Computed values

Task: estimate the DD-r2SCAN result for C on La's site in hexagonal La2O3 (P-3m1) (net spin 0 μB at charge -1 and 1 μB at charge -2, in a metastable form at charge -1) (remark: it has rearranged away from the named sites; one charge is never the lowest (negative U); the same atoms are lower as another defect; the host also self-traps holes; such barriers missed their lab check, and real ones can be far lower).
Answer: classical capture barrier from the configuration-coordinate curves (hole capture at charge -2) 2.21 eV and Marcus capture barrier (hole capture at charge -2) 2.31 eV

Q: What does DFT-r2SCAN give for an O atom (bonded to 3 In; 2.94 Å from the defect) at an O vacancy with one H 3.9 Å away (charge +1; as H on metal; the missing O was bonded to 1 In and 3 Zn; the metals nearest to the vacant site are Zn at 2.0 Å, Zn at 2.1 Å, Zn at 2.4 Å, In at 2.5 Å and In at 3.0 Å) in amorphous In-Ga-Zn-O (In:Ga:Zn = 3:1:1) (remark: not checked against measurements; a learned potential made the glass; without the cell's charged background, about 0.2 eV higher per unit of positive charge; with the core hole its sign may differ)?
A: The initial-state O 1s binding-energy shift (relative to its element's mean in the defect-free film) is -0.37 eV and the initial-state O 1s binding-energy shift (relative to the same atom without the defect) is -0.10 eV.

Q: What does HSE06-D3(BJ)//r2SCAN+rVV10 with a ωB97M-V cluster correction give for the reaction Ge-O-H* + Ti(OMe)4 → Ge-O-Ti(OMe)3* + MeOH (next cycle's ligand exchange; following O-H* + GeCl4 → O-GeCl3* + HCl and then O-GeCl3* + H2O → O-GeCl2(OH)* + HCl and then O-GeCl2(OH)* + H2O → O-GeCl(OH)2* + HCl and then O-GeCl(OH)2* + H2O → O-Ge(OH)3* + HCl; the grafted Ge is bonded to one O of the surface) on α-cristobalite SiO2(101) with a single-silanol surface concentration of 4.9 × 10¹⁴ cm⁻² (calculated in a cell of 1.63 square nanometers) (remark: r2SCAN+rVV10 missed its lab check on barriers)?
A: The activation barrier (from the adsorbed state) is 0.64 eV, the transition-state energy (relative to the separated reactants) is -0.86 eV, the reverse barrier (from the adsorbed products) is 0.64 eV and the overall barrier (largest rise from any state to a later one, desorption included) is 0.67 eV.

Task: estimate the PBEsol at r2SCAN's lattice result for a defect pair of an In-on-Ga substitution and F at an interstitial site in GaN (charge state -1, Cs symmetry) (remark: further local modes may be missing).
Answer: mean distance from F to 3 Ga neighbours (for the defect's F) 2.015 Å

Task: estimate the RPBE on rescaled r2SCAN geometries result for O trapped at a vacancy of Ta in Ta2C (P-3m1) (O next to 5 Ta and 1 C, host C displaced off the lattice sites, including the vacancy's formation, O taken from O2 gas, removed Ta referred to the pure element) (remark: not checked against measurements).
Answer: solution energy (without zero-point energy) 2.00 eV and solution energy (with zero-point energy from r2SCAN) 2.04 eV

Task: estimate the DD-RSH-CAM result for a Pd-on-Al substitution in Al2MgO4 spinel (#227).
Answer: distance from the Pd atom to its nearest neighbour, O (charge +1) 1.96 Å, displacement of the Pd atom from the lattice site (charge +1) 0.00 Å, distance from the Pd atom to its nearest neighbour, O (charge 0) 2.00 Å, displacement of the Pd atom from the lattice site (charge 0) 0.00 Å, distance from the Pd atom to its nearest neighbour, O (charge -1) 2.16 Å and displacement of the Pd atom from the lattice site (charge -1) 0.00 Å

Q: What does DFT-r2SCAN give for TaN (#189) (ε-phase, shear system (01-10)[0001], fully relaxed except for the applied shear stress)?
A: The strain normal to the plane (at 1.4% shear strain) is 0.0 %, the strain normal to the plane (at 3.5% shear strain) is 0.1 %, the strain normal to the plane (at 7% shear strain) is 0.4 %, the strain normal to the plane (at 10.5% shear strain) is 0.8 %, the strain normal to the plane (at 14% shear strain) is 1.4 % and the strain normal to the plane (at 17.5% shear strain) is 2.2 %.

Q: What does r2SCAN ΔSCF on r2SCAN+rVV10 geometries give for a Cl atom (bonded to W, and to Al of the surface; one of 4 alike) of intact adsorbed WCl5 on bare Al(111) (coverage 0.91 per nm²) (remark: not checked against measurements; may be in another magnetic state)?
A: The core-level Cl 2p3/2 binding-energy shift (relative to Cl bonded to H in gaseous HCl, after adding the adsorbate-free surface's work function) is -5.03 eV, the initial-state part of the Cl 2p3/2 shift (relative to Cl bonded to H in gaseous HCl, after adding the adsorbate-free surface's work function) is -0.49 eV and the final-state (screening) part of the Cl 2p3/2 shift (relative to Cl bonded to H in gaseous HCl, after adding the adsorbate-free surface's work function) is -4.54 eV.

Task: estimate the rev-vdW-DF2 result for SiH3SiHSiH3 on Si-terminated NiSi2(111) with 7.8 preadsorbed CO per nm² (1.15 nm² of surface per periodic cell) (remark: the surface itself rearranges; an adsorbed state may be short-lived; the layer has a lower arrangement that the search missed; the layer is metastable).
Answer: shortest bond from adsorbate Si to surface Si 2.38 Å, longest Si-H bond length within the adsorbate 1.50 Å and Si-Si bond length within the adsorbate 2.36 Å

Task: estimate the LAK on r2SCAN geometries result for an O atom (bonded to 2 Ga and 1 Zn; 3.07 Å from the defect) at an O vacancy with one H 2.3 Å away (charge -1; as H on metal; the missing O was bonded to 2 Ga and 1 Zn; the metals nearest to the vacant site are Ga at 1.6 Å, Ga at 1.8 Å, Zn at 2.5 Å, Zn at 2.9 Å and Zn at 3.3 Å) in amorphous Ga-Zn-O with Ga:Zn = 1:5 (remark: such values missed their lab check; a learned potential made the glass; metals trap two of the electrons, and in HSE06 such forms are almost never as stable as charge +1).
Answer: quadrupole coupling C_Q of ¹⁷O 4.16 MHz

Q: What does DFT-HSE06 give for Cu on Si's site near the interface of pseudomorphic Si0.75Ge0.25 on Si(001) (Si0.75Ge0.25 side of interface 1, depth 2.0 Å, 4 Si first neighbours) (remark: one site in one model; shallow levels aren't counted)?
A: The stable charge with the Fermi level at the VBM of Si0.75Ge0.25 is 0.00 e and the stable charge with the Fermi level at the CBM of Si0.75Ge0.25 is -2 e.

Q: What does PBE0-D3(BJ)//ωB97X-D3(BJ) give for the gas-phase formation of NbHBr4 and SiHBrCl2 from NbBr5 and SiH2Cl2 via ligand exchange (remark: not checked against measurements)?
A: The reaction enthalpy at 298 K is 9.4 kJ/mol.

Q: What does DFT-HSE06 give for a defect pair of a Ta-on-Zr substitution and an Y-on-Zr substitution in monoclinic ZrO2 (#14) (charge +1, spin 1/2, about C1 symmetry, nucleus: O with 3 Zr at 2.06 to 2.16 Å, 2.69 Å from the atom with the most spin)?
A: The net p spin on the atom (in its PAW sphere) is 0.023 electrons.

Task: estimate the rev-vdW-DF2 result for the Al(CH3)3/IrAl(110) adsorption system (Al/Ir-terminated, 7.8 CH3/nm² preadsorbed) (1.02 nm² of surface per periodic cell) (remark: this method missed its lab check on clean surfaces; an adsorbed state may be short-lived; a bond is so stretched that an adsorbate may be little more than its pieces; it binds differently on the clean surface).
Answer: change in adsorption energy from the clean surface (positive if weaker) 1.32 eV

Q: What does LAK on r2SCAN geometries give for an O atom (bonded to 2 Ga and 1 Zn; 2.97 Å from the defect) at an O vacancy (charge +2; the missing O was bonded to 1 Ga and 2 Zn; nearest metals Ga at 2.3 Å, Zn at 2.4 Å, Zn at 2.9 Å, Ga at 2.9 Å and Ga at 3.1 Å) in amorphous Ga-Zn oxide (Ga:Zn = 1:1) (remark: such values missed their lab check; a learned potential made the glass)?
A: The quadrupole coupling C_Q of ¹⁷O is 4.91 MHz.

Q: What does HSE06 ΔSCF on r2SCAN+rVV10 geometries give for a surface Ga atom (bonded to 3 O, and to Cl of the adsorbate; 0.1 Å above the adsorbate-free surface's top heavy atom; one of 2 alike) beside the adsorbed product of the step TiCl4 → TiCl3* + Cl* on bare β-Ga2O3 (010) surface (θ = 0.73 nm⁻²) (remark: its lab check passed, but had no case like this; the surface is metastable, as it has a lower form; the product may have lower forms)?
A: The core-level Ga 2p3/2 binding-energy shift (relative to the substrate's own line) is 0.07 eV.

Task: estimate the transition-state theory on RPBE//r2SCAN+rVV10 result for the reaction O-H* + BCl3 → O-BCl2* + HCl (first ligand exchange) on hydroxylated monoclinic HfO2(-111), with 2.3 terminal OH and 2.3 bridging OH per nm² (calculated in a cell of 1.31 square nanometers) (remark: r2SCAN+rVV10 missed its lab check on barriers; a higher saddle may lie on the way; other bonds change too; the saddle may be that of another motion; this method's largest rise lies between other states).
Answer: log10 of the rate constant of crossing the barrier in s⁻¹ (from the adsorbed state, 100 °C) 10.2, log10 of the rate constant of crossing the barrier in s⁻¹ (from the adsorbed state, 200 °C) 11.1, log10 of the rate constant of crossing the barrier in s⁻¹ (from the adsorbed state, 300 °C) 11.7 and log10 of the rate constant of crossing the barrier in s⁻¹ (from the adsorbed state, 400 °C) 12.1

Task: estimate the r2SCAN+rVV10 result for Mg- and Ta-codoped o-Hf0.5Zr0.5O2 (Pca2₁), Mg at 6.25% and Ta at 12.5% of the cation sublattice (at zero stress, one Hf13Zr13Ta4Mg2O64 SQS realization, spatially uniform switching, roles of polar and spacer layers exchanged) (remark: not checked against measurements).
Answer: energy of the reversed state relative to the start, with the dopants left in place 0.8 meV per formula unit and spontaneous polarization (half the charge switched along c) 52.7 μC/cm²

Task: estimate the PBEsol ΔSCF on r2SCAN+rVV10 geometries result for a Zr atom (in Cl3Zr; bonded to 3 Cl, and to 3 O of the surface) of reacted ZrCl4 (split into Cl3Zr (on In and O) and Cl (on In)) on In2O3(111) (bixbyite, clean surface) (θ = 0.56 nm⁻²) (remark: not checked against measurements; other products may be lower; less sure for a transition metal in a compound).
Answer: core-level Zr 3d5/2 binding-energy shift (relative to Zr bonded to 4 Cl in gaseous ZrCl4) -1.93 eV

Q: What does rev-vdW-DF2 give for Pd-substituted hexagonal MoSi2(10-11) (one Mo site, 1.7 Å below the Si-terminated surface) (remark: this method missed its lab check on pure metals)?
A: The substitution energy (Pd taken from solid Pd, Mo returned to solid Mo) is 0.59 eV and the segregation energy (from the like site 4.6 Å deep, negative if this site is favored) is -0.75 eV.

Q: What does DFT-r2SCAN give for a freestanding 4.28-nm-thick (010)-oriented thin film of TiSi2 (#63) ([001] transport at 300 K, 31 atomic layers, two Si-terminated surfaces with an as-cut outer Si–Ti interlayer distance of 1.99 Å) (remark: not checked against measurements)?
A: The ballistic conductance per width is 22.8 G₀/nm, the ballistic conductance per cross-sectional area is 0.413 ×10¹⁵ S/m², the ratio to the bulk's ballistic conductance per area is 1.10 and the ratio to the bulk's conductivity (at the same constant relaxation time) is 0.997.

Task: estimate the HSE06-D3(BJ)//r2SCAN+rVV10 result for the etch step (*Si)2(*SiF)SiF + CF2(g) → (*Si)(*SiF)SiF-CF2-*Si (CF2 inserting into the Si-Si back bond) on dimerized Si(100)-(2×1) with one terminal Si-F bond per dimer atom (computational cell spanning 1.18 nm² in the surface plane) (remark: not checked against measurements).
Answer: adsorption energy before reaction (negative if bound) -0.24 eV and reaction energy (from the separated reactants to the product) -1.63 eV

Q: What does DFT (LDA) give for Ti:Hf0.75Zr0.25O2 in the non-polar Pbcn phase, 6.25% Ti on cation sites (fully relaxed, single Hf23Zr7Ti2O64 SQS) (remark: not checked against measurements)?
A: The energy relative to the polar Pca21 phase is 109.3 meV per formula unit.

Task: estimate the harmonic transition-state theory on rev-vdW-DF2 result for the reaction RhCp(CO)2* → Rh(CO)2* + (Cp)* on Rh(111) precovered with 5.7 CO per nm² (1.57 nm² of surface per periodic cell) (remark: this method missed its lab check on clean surfaces' barriers; DFT didn't follow the whole path; may be too fast, as any rise to the separated fragments isn't counted).
Answer: log10 of the forward rate constant in s⁻¹ (200 °C) 6.0, log10 of the forward rate constant in s⁻¹ (300 °C) 7.2, log10 of the forward rate constant in s⁻¹ (400 °C) 8.1 and log10 of the reaction probability per collision from the gas (300 °C, if the layer doesn't block it) 0.0

Q: What does DFT-r2SCAN give for a Tc-on-Zn substitution in ZnO (lowest formation energy configuration for each q) (remark: not checked against measurements)?
A: The relaxation volume (charge +3, Fermi level at the valence band top) is 17.5 Å³, the relaxation volume (charge +3, Fermi level at the conduction band bottom) is 22.4 Å³, the slope of the formation energy with tensile biaxial strain in the (001) plane (charge +3, Fermi level at the valence band top) is -251 meV/% and the slope of the formation energy with tensile strain under uniaxial stress along [100] (charge +3, Fermi level at the valence band top) is -66 meV/%.

Q: What does DD-RSH-CAM give for a Ce-on-Hf substitution in ordered Hf0.5Zr0.5O2 (#4) (alloy with an ordered atomic arrangement) (remark: this charge state isn't settled)?
A: The distance from the Ce atom to its nearest neighbour, O (charge +2) is 2.11 Å, the displacement of the Ce atom from the lattice site (charge +2) is 0.09 Å, the distance from the Ce atom to its nearest neighbour, O (charge +1) is 2.10 Å, the displacement of the Ce atom from the lattice site (charge +1) is 0.08 Å, the distance from the Ce atom to its nearest neighbour, O (charge 0) is 2.11 Å and the displacement of the Ce atom from the lattice site (charge 0) is 0.10 Å.

Q: What does RPBE give for Hf grain-boundary diffusion in the (10-12)[1-210] symmetric tilt GB of HCP Ru (remark: the same calculation in r2SCAN missed its lab check)?
A: The segregation energy from its most stable site in bulk Ru (negative if bound) is -0.84 eV.

Q: What does DFT-HSE06 give for a Si DB backed by three O atoms near the Si0.75Ge0.25(110)/SiO2 interface, Si0.75Ge0.25 strained to Si (4.3 Å into the amorphous SiO2 from interface 2, total charge 0, reaction: Si-H + H′2 → Si-H′ + HH′) (remark: one path at one site in one model; this method missed its lab check)?
A: The energy of the initial state relative to the neutral passivated site alone and H2 in the gas is 0.17 eV, the energy of the transition state relative to the neutral passivated site alone and H2 in the gas is 2.73 eV and the energy of the final state relative to the neutral passivated site alone and H2 in the gas is 0.28 eV.

Task: estimate the r2SCAN+rVV10 with PBEsol's Born charges and ε∞ result for B1 MgO with 2 substitutional Zn on the Mg sublattice per 16-formula-unit supercell (one quasi-random cell, stress-free, space group Fmmm, pseudocubic axes a ≤ b ≤ c, single domain at 0 K and fixed strain) (remark: this method missed its lab check; r2SCAN+rVV10 misses the rise in permittivity seen in real (Be,Mg)O films).
Answer: mean static permittivity 10.5, static permittivity along a 10.5, static permittivity along b 10.6 and static permittivity along c 10.6

Q: What does RPBE on r2SCAN+rVV10 geometries give for a short-circuited TiN(111)/Hf0.5Zr0.5O2(001)/TiN(111) capacitor with a polar Pca2_1 film and Ti-terminated electrodes (8 cation planes thick, ordered alloy, rock-salt TiN strained to fit the film, single domain, polarization counted from cubic fluorite, with Ga in place of all the outermost cations and 1/2 O removed for each outermost cation at its top interface, at the bottom electrode) (remark: the same calculation in r2SCAN+rVV10 missed its lab check; an interface reacted; includes any change in the interface's bonding)?
A: The change in the electron barrier on polarization switching (pointing away from the electrode minus toward it) is 0.58 eV.

Q: What does DFT-r2SCAN give for an O atom (of a hydroxyl; neighbours Zn at 2.05 Å (which has 4 O), In at 2.18 Å (6 O), In at 2.22 Å (5 O); H at 1.020 Å; 1.02 Å from the defect) at interstitial H (charge +1; as a hydroxyl; nearest metals Zn at 2.2 Å, In at 2.5 Å, Zn at 2.5 Å, In at 2.5 Å and In at 2.6 Å) in amorphous In-Ga-Zn-O (In:Ga:Zn = 5:1:6) (remark: not checked against measurements; a learned potential made the glass; without the cell's charged background, about 0.2 eV higher per unit of positive charge; with the core hole its sign may differ)?
A: The initial-state O 1s binding-energy shift (relative to its element's mean in the defect-free film) is 0.25 eV and the initial-state O 1s binding-energy shift (relative to the same atom without the defect) is 0.71 eV.

Q: What does RPBE//rev-vdW-DF2 give for the decomposition of adsorbed SiH2Cl2 to adsorbed SiH2Cl and adsorbed Cl on silicon-terminated TaSi2(10-12) with 11.8 preadsorbed silicon atoms per square nanometer (1.53 nm² of surface per periodic cell) (remark: not checked against measurements)?
A: The reaction energy (each species adsorbed separately) is -1.18 eV.